We ran PBEsol on the (1 0 0) face of FeCoPt (space group Imm2) (film thickness 3.9 Å) and found that its N(E) within ~0.2 eV of EF is 1.269 states/eV per atom, its spin polarization near the Fermi level is -66.80 % and its max. atomic spin moment ms is 2.987 μB.

When Ir₂Ni₃ (space group R-3m) is calculated with LDA, the N(E) within ~0.2 eV of EF is 1.831 states/eV per atom, the spin polarization near the Fermi level is -9.90 % and the max. atomic spin moment ms is 0.258 μB.

We ran PBEsol on the (1 0 0) face of LaRhGa (space group P4/nmm) (film thickness 6.4 Å) and found that its N(E) within ~0.2 eV of EF is 0.724 states/eV per atom.

When the (1 1 0) face of Mg₄Pt₂Ga₃ (space group C2/m) (film thickness 8.1 Å) is calculated with r2SCAN, the N(E) within ~0.2 eV of EF is 0.449 states/eV per atom.

When the (0 0 1) face of V₂Mo₅ (space group C2/m) (film thickness 20.4 Å) is calculated with PBEsol, the N(E) within ~0.2 eV of EF is 0.640 states/eV per atom.

When the (100) surface of Ta3Mo (space group I4/mmm) (11.5 Å film) is calculated with optB86b-vdW, the N(E) within ~0.2 eV of EF is 1.110 states/eV per atom.

When the (10-10) face of Bi₂SbTe (space group R-3m) (film thickness 5.3 Å) is calculated with PBEsol (remark: doubtful), the N(E) within ~0.2 eV of EF is 0.277 states/eV per atom.

We ran optB88-vdW on HfTa₂Ge₂ (space group P4/mbm) and found that its N(E) within ~0.2 eV of EF is 0.253 states/eV per atom.